[r2SCAN+rVV10] ordered GeSe0.5Te0.5 (No. 8): average nearest-neighbor distance at the 5-coordinate Ge site = 2.975 Å